Simulation summary

r2SCAN meta-GGA predicts that Ag2Cr3Hf4Si3O24 in C2 has a B0 of 83 GPa.
r2SCAN meta-GGA gives Ag3Ru4Te8SeCl in Pmn2_1 a B0 of 86 GPa.
r2SCAN meta-GGA predicts that NaCl-type PaC has a B0 of 180 GPa.
r2SCAN meta-GGA gives YGeSi in Cmcm a B0 of 83 GPa.
r2SCAN+U predicts that Na2MgMnF6 in P2_1/c has a B0 of 72 GPa.
r2SCAN meta-GGA gives PrNi5P2 in Immm a B0 of 163 GPa.
r2SCAN meta-GGA predicts that Mg3Zr12N16 in R-3m has a B0 of 241 GPa.
r2SCAN+rVV10 gives Li4In7AlGe4Sb4 in R3m a B0 of 49 GPa.
r2SCAN+rVV10 gives KBaCu2Sb2 in P-3m1 a B0 of 40 GPa.
r2SCAN meta-GGA predicts that Zr3AlC2 MAX phase has a B0 of 150 GPa.
r2SCAN meta-GGA predicts that In2SiS in P3m1 has a B0 of 53 GPa.
r2SCAN+U gives PbCoSiO4 in P6_3 a B0 of 48 GPa.
DFT (PBEsol) gives ScGaSi in Cmcm a B0 of 90 GPa.
r2SCAN meta-GGA gives HfTi2B2C2 in R-3m a B0 of 248 GPa.
r2SCAN+rVV10 gives Cs2AgNbSe4 in Fddd a B0 of 18 GPa.
r2SCAN+rVV10 predicts that Cu2Ge3As2Te2 in Imm2 has a B0 of 66 GPa.